DFT results

Within HSE06 on r2SCAN geometries, an O atom (bonded to 2 In and 1 Zn; 2.61 Å from the defect) at interstitial H (charge -1; as H on metal; nearest metals In at 1.8 Å, In at 2.0 Å, Ga at 3.0 Å, Ga at 3.0 Å and In at 3.1 Å) in InGaZnO4 in the amorphous phase (remark: such values missed their lab check; a learned potential made the glass; usually not the lowest form at this charge; includes a lasting rearrangement of the glass) is found to have a quadrupole coupling C_Q of ¹⁷O of 5.73 MHz.